DFT results

Crystal	System	Functional	Remark	C_Q(¹⁷O) [MHz]
amorphous InGaZnO4 (cooled at 3 K/ps)	O atom (bonded to 2 In and 2 Zn at 1.94 to 2.27 Å), defect-free, quenched sample 5	r2SCAN with semicore states	such values missed their lab check; a learned potential made the glass	2.43